Crystal; Symmetry; Method; Computed band gap [eV]
yttrium zirconate; P21; HSE06 hybrid DFT; 5.80